We ran r²SCAN on gadolinium silver gallium oxide (Gd8AgGa7O24) (P2_1/c) (remark: the magnetic order is undecided) and found that its net magnetization is 0.00 μB per atom. When titanium oxide (Ti10O19) (C2/m) is calculated with r²SCAN (remark: the magnetic order is undecided), the net magnetization is 0.01 μB per atom. We ran r2SCANh on zinc beryllium sulfide (Zn20BeS20) (P1) and found that its net magnetization is 0.00 μB per atom. We ran r2SCAN+rVV10 on sodium lead gadolinium sulfide (NaPb14GdS16) (I4/mmm) (remark: the magnetic order is undecided) and found that its net magnetization is 0.22 μB per atom. When Na2ThI4Cl2 (P4_2/mnm) is calculated with r2SCAN+rVV10, the net magnetization is 0.00 μB per atom. When TiGeO4 (I-4m2) is calculated with r2SCAN+rVV10, the net magnetization is 0.00 μB per atom. When CaPbTeO6 (P4_2nm) is calculated with r2SCAN+rVV10, the net magnetization is 0.00 μB per atom. When BiNb3O9 (P21/m) is calculated with HSE06, the net magnetization is 0.00 μB per atom. We ran MS2 on praseodymium nickel boride (PrNiB) (P4/nmm) (remark: 4f moments left out) and found that its net magnetization is 0.00 μB per atom. We ran r2SCAN+rVV10 on CrNb2SiO10 (P-4) and found that its net magnetization is 0.00 μB per atom. When bismuth copper indium oxide (Bi12CuIn19O48) (P-1) is calculated with HSEsol, the net magnetization is 0.00 μB per atom. We ran r2SCAN+rVV10 on ordered Sb2Se2.25S0.75 (P-1) and found that its net magnetization is 0.00 μB per atom. When Bi5Hf2Ta15Nb2O54 (P1) is calculated with r2SCANh, the net magnetization is 0.00 μB per atom. When Ba6Zn2MnHfMo2O18 (I4/mmm) is calculated with r²SCAN, the net magnetization is 0.00 μB per atom. When intermetallic Mg3Pt17Ga4 (Pmmm) is calculated with r²SCAN, the net magnetization is 0.00 μB per atom. We ran r²SCAN on vanadium gallium oxide (V5Ga3O) (P6_3/mcm) and found that its net magnetization is 0.00 μB per atom.